DFT results

According to r²SCAN+rVV10, the etch step (*O)3Si(SH) + HCl(g) → (*O)3SiCl + H2S(g) (HCl replacing SH) on hydroxylated α-cristobalite SiO₂(101) (4.9 OH/nm², single silanols) (1.63 nm² slab model) (remark: the saddle covers only a later part of the step) has a ΔZPE‡ (relative to the adsorbed state) of 0.03 eV and a zero-point energy difference, transition state minus isolated reactants of 0.07 eV.

According to transition-state theory on ωB97M-V//r²SCAN+rVV10, the reaction O-H* + Ru(tmm)(CO)3 → O-Ru(CO)3(tmm·H)* (Ru(tmm)(CO)3 = tricarbonyl(trimethylenemethane)ruthenium) on a-HfO₂ (6.7 OH/nm²) (surface cell area 1.19 nm², p = 10 Pa) (remark: r2SCAN+rVV10 missed its lab check on sticking probabilities; one patch of a glass that a learned potential made; the product can fall back, so it assumes a further step that takes 1 s) has a log₁₀ of the net reaction rate per surface site (s⁻¹) at 150 °C, side reactions ignored of -8.9, a log₁₀ of the net reaction rate per surface site (s⁻¹) at 250 °C, side reactions ignored of -8.9, a log₁₀ of the net reaction rate per surface site (s⁻¹) at 350 °C, side reactions ignored of -9.8 and a log₁₀ of the net reaction rate per surface site (s⁻¹) at 450 °C, side reactions ignored of -10.4.

According to r²SCAN, the Au–H complex (Au_{Si}–Hᵢ) in silicon (Si) (total magnetic moment 2 μB for q = 0 and 1 μB for q = -1) (remark: the spin is unsure; other motions may carry the capture; one vibration describes it poorly; such barriers missed their lab check, and real ones can be far lower) has a Marcus hole-capture barrier, q = -1 of 0.18 eV.

At the scalar-relativistic r²SCAN level, the Si + In system (two neutral atoms in free space) (energetically most favorable electronic state identified) shows a HOMO eigenvalue at an interatomic distance of 0.25 Å of -5.83 eV, a HOMO eigenvalue at an interatomic distance of 0.3 Å of -6.67 eV, a HOMO eigenvalue at an interatomic distance of 0.35 Å of -4.55 eV, a HOMO eigenvalue at an interatomic distance of 0.4 Å of -1.31 eV, a HOMO eigenvalue at an interatomic distance of 0.45 Å of -1.44 eV and a HOMO eigenvalue at an interatomic distance of 0.5 Å of -1.42 eV.

According to r²SCAN, bcc Mo Σ9(114)[11̄0] STGB (interstitial O at the boundary) (one O atom per 0.21 nm² of GB area, tension normal to the GB at 0 K, lateral lattice parameters fixed, 36-site bicrystal, minimum width 4.5 Å, GB spacing 14 Å) has a mean lateral stress (at the highest normal stress, tension positive) of 9.7 GPa and a shear stress on the boundary plane (at the highest normal stress) of 0.0 GPa.

According to transition-state theory on r²SCAN+rVV10, one HF molecule in BPSG dielectric containing three boron and two phosphorus atoms per 14 silicon atoms (represented by Si₂₈B₆P₄O₇₅) (at the bottleneck of one simulation cell, centered 2.22 Å from the nearest atom of the unperturbed glass, shortest guest–host contact H···O 2.35 Å) (remark: not checked against measurements; the glass is a bond-switching model; for the intact gas, which may also react with the glass; uncertain by an order of magnitude or more; a real film may be far more permeable) has a log10 of that cell's dilute-gas permeability in mol/(m s Pa) at 200 °C of -12.4, a log10 of that cell's dilute-gas permeability in mol/(m s Pa) at 400 °C of -12.7 and a log10 of that cell's dilute-gas permeability in mol/(m s Pa) at 900 °C of -12.9.

According to r²SCAN, an O atom (bonded to 3 In and 1 Ga; 3.39 Å from the defect) at interstitial H (charge -1; as a hydroxyl; nearest metals Ga at 2.5 Å, In at 2.6 Å, Ga at 2.8 Å, In at 3.2 Å and In at 3.3 Å) in amorphous InGaO_x (In/Ga = 1/1) (remark: such values missed their lab check; a learned potential made the glass; metals trap two of the electrons, and in HSE06 such forms are almost never as stable as charge +1) has an electric quadrupole coupling constant C_Q of the O-17 nucleus of 2.18 MHz and an electric field gradient asymmetry parameter of 0.15.

At the r²SCAN+rVV10 level, one He atom on free-standing pristine monolayer 1T-HfS2 (physisorbed) shows a distance along the surface normal from the sheet mid-plane of 4.49 angstrom, a Bader charge on He of 0.00 e, a shortest distance between the guest He and the S atoms of the sheet of 3.68 angstrom, a largest atomic shift in the 2D host lattice of 0.00 angstrom and a net magnetic moment of 0.00 μ_B.

At the r²SCAN+rVV10//rev-vdW-DF2 level, CH₃N(CH)CCH₂(ads) → CH₃N(CH)CCH(ads) + H(ads) on CoAl(110) with mixed Al/Co termination (remark: the same calculation in rev-vdW-DF2 missed its lab check; the slab's lower magnetic state isn't used) shows an activation energy (Ea) relative to the adsorbed reactant state of 0.32 eV.

According to RPBE//rev-vdW-DF2, the reaction Ni(dmap)* → Ni(CH3N(CH3)CH2C(CH3)O)* + H* on Ni/Si-terminated NiSi(111) (dmap: 1-dimethylamino-2-propoxide) (remark: the barrier may be too low, as DFT didn't follow the whole path) has an activation energy (Ea) relative to the adsorbed reactant state of 1.97 eV.

At the ωB97X-D3(BJ) level, the gas-phase exchange reaction of (TMEDA)NiCl₂ with BH₃ yielding (TMEDA)NiHCl and BH₂Cl (tmeda: tetramethylethylenediamine) shows a first reactant's reacting Ni–Cl bond length of 2.21 angstrom, a Mayer bond order of the reacting Ni-Cl bond in the first reactant of 0.83, a q(Ni) (Hirshfeld, reactant 1) of 0.28 e, a reacting B-H bond distance in reactant 2 of 1.20 angstrom, a B–H Mayer bond order in the second reactant (reacting bond) of 0.98 and a Hirshfeld charge on B in the second reactant of 0.18 e.

According to PBE0-D3(BJ)//ωB97X-D3(BJ), the gas-phase dissociation SeH(SMe) → SeH + SMe (remark: not checked against measurements) has a bond dissociation energy (BDE) at 0 K of 2.36 eV.

At the rev-vdW-DF2 level, the reaction Al(CH3CH(CH2)CH3)2(Cp)* → Al(CH3CH(CH2)CH3)2* + (Cp)* on Al-terminated γ-TiAl(110) (remark: this method puts whole depositions too far uphill) shows a reaction energy with each species adsorbed separately of -0.72 eV.

At the ωB97M-V//ωB97X-D3(BJ) level, the O⁻ + MoClBr⁺ ion-pair channel of gas-phase MoOClBr under electron impact (remark: not checked against measurements) shows a thermochemical onset at 0 K of 13.65 eV.

At the r²SCAN + T-matrix and Boltzmann transport level, substitutional Li (Li_{Ge}) in germanium (Ge) (q = -3, Li relaxed into a vacancy–Li_i-like complex, phonon–electron scattering omitted, n_def = 1 × 10^20 cm^-3) (remark: this method missed its lab check on dopants that give free carriers; rough, as its electronic state depends on the k-points; rough, as an atom is too loosely held to be harmonic; sensitive to a small gap between the defect's levels) shows a mode-averaged phonon-defect scattering rate at 0.5 THz with only the interatomic force constants (IFCs) perturbed of 0.34 ns⁻¹, a mode-averaged phonon-defect scattering rate at 1 THz with only the interatomic force constants (IFCs) perturbed of 7.9 ns⁻¹, a mode-averaged phonon-defect scattering rate at 1.5 THz with only the interatomic force constants (IFCs) perturbed of 87 ns⁻¹, a mode-averaged phonon-defect scattering rate at 2 THz with only the interatomic force constants (IFCs) perturbed of 120 ns⁻¹, a mode-averaged phonon-defect scattering rate at 3 THz with only the interatomic force constants (IFCs) perturbed of 100 ns⁻¹ and a mode-averaged phonon-defect scattering rate at 4 THz with only the interatomic force constants (IFCs) perturbed of 150 ns⁻¹.

According to PBE0-D3(BJ)//ωB97X-D3(BJ), the gas-phase dissociative ionization e⁻ + SiMe(OMe)2 → SiMe(OMe) + OCH3⁺ (rearranged) + 2 e⁻ (remark: not checked against measurements) has a thermochemical onset at 0 K of 10.66 eV.

At the RPBE//r²SCAN+rVV10 level, the removal of one surface atom as AlF3(g) on AlN(10-10), with one F on each top Al and one H on each top N, after replacing 3.2 N per nm² by 3 F each (0.93 nm² cell) (remark: not checked against measurements; a rebuilt layer, which a real surface needn't reach; an upper bound) shows an E_removal (easiest site found, any ligands from the surface) of 0.85 eV.

At the scalar-relativistic r²SCAN level, the H + Hf system (two neutral atoms in free space) (lowest-energy state found, classical scattering from the repulsive branch, H incident on Hf at rest, as a function of laboratory energy) (remark: not checked against measurements) shows a Sn at 101 eV of 1.32 eV Å², a Sn at 302 eV of 1.92 eV Å², a Sn at 1006 eV of 2.49 eV Å² and a Sn at 3017 eV of 2.77 eV Å².

At the transition-state theory on rev-vdW-DF2//r²SCAN+rVV10 level, RuO4 adsorbed on a-Si₃N₄ surface at coverages of 4.3 nm⁻² for F and 4.3 nm⁻² for NH (surface cell area 1.16 nm², p = 10 Pa) (remark: not checked against measurements; one patch of a glass that a learned potential made; the slab has a lower form) shows a lg θeq for molecular adsorption at 250 °C, with no reactions considered of -7.5.

According to PBEsol, lanthanum-doped wurtzite GaN (16.7% of cation sites) ((0001) epitaxial film, -2% biaxial strain, alloy modeled by one Ga₄₀La₈N₄₈ SQS) (remark: not checked against measurements) has a kt² of 1.1 %.

According to harmonic transition-state theory on rev-vdW-DF2, the elementary step NHNH* + * → NHN* + H* on W(110) (remark: this method missed its lab check on barriers) has a log10(k1/s⁻¹), forward step, T = 200 °C of 2.5, a log10(k1/s⁻¹), forward step, T = 300 °C of 4.4, a log10(k1/s⁻¹), forward step, T = 400 °C of 5.8, a log10 kb (s⁻¹ per site, unit coverages) at 300 °C of -1.1 and a log10 of the reactive sticking coefficient at 300 °C of 0.0.

According to CCSD(T)//ωB97X-D3(BJ), dissociative ionization of gaseous (CF₃)₂CHOH by electron impact to give CF₃CHCF₃ + OH⁺ + 2 e⁻ (parent molecule: hexafluoroisopropanol) has a thermochemical onset at 0 K of 17.01 eV.

According to optB88-vdW//rev-vdW-DF2, CN adlayer on Si-terminated TaSi₂(101̄2) (lateral cell area: 1.53 nm²) (remark: not checked against measurements; the surface itself rearranges; at best metastable in rev-vdW-DF2) has a coverage-dependent average formation energy per adsorbate, θ = 9.2 nm⁻², relative to CH₄, NH₃ and H₂ in the gas phase of 2.29 eV.

At the DD-r²SCAN level, a H interstitial (Hᵢ) in hexagonal lanthana (space group P3̄m1, #164) (global-minimum configuration found for each charge state) (remark: not checked against measurements) shows a (+/-) thermodynamic transition level above the valence band edge of 3.75 eV, a pressure coefficient of the (+1/-1) charge transition level with respect to the valence band edge of -8 meV/GPa and a rate of change with pressure of EC − ET for the (+1/-1) level of 11 meV/GPa.